Compound & Space group & System & Method & Remark & Result \\
\hline
PdTiP & - & slab model of the (001) surface, ~11 Å thick, indexed on the ordered crystal's axes, outermost Ti replaced by Hf & WC & - & density of states N(E) averaged over approximately E_F ± 0.2 eV 0.701 states/eV per atom \\
Hf3S3Se2Te & Cm & sheet, 1 layer & HSE06+D3 & - & calculated electronic band gap 0.73 eV \\
Cu3Au-type Ir3Ta & - & Ag_Ir, sublattice concentration 1/24 & vdW-DF-cx & doubtful: it includes the strain energy of another functional's geometry & substitution energy 2.09 eV \\
orthorhombic Sr2GeO4 & Fddd & In_Ge, sublattice concentration 1/4 & r2SCAN meta-GGA & - & M_tot per cell 1 μB; maximum spin magnetic moment on a single atom 0.198 μB \\
rhombohedral VTiO3 & R3c & - & SevenNet-l3i5 (machine-learned potential) & not the ground state & ΔE_mix vs. R-3c V2O3 and R-3c Ti2O3 -47.36 meV per atom \\
tetragonal AuAgCs10O4Te2 & I4/mmm & - & r2SCAN meta-GGA & doubtful & electron effective mass 0.62 m_e \\
hexagonal ZnTe & P6_422 & W_Zn, sublattice concentration 1/12 & Hartree-Fock & - & M_tot per cell 4 μB; maximum spin magnetic moment on a single atom 3.408 μB \\
In5Ga3Te4Se4 & P3m1 & - & B3PW91 & - & calculated largest gap near E_F 0.893 eV; calculated electronic gap between occupied and empty levels 0.893 eV \\